- wurtzite beryllium monoxide, indium hopping between interstitial positions, path: the lowest for long-range travel, charge +1: r²SCAN (remark: not checked against measurements) activation barrier for hopping 2.41 eV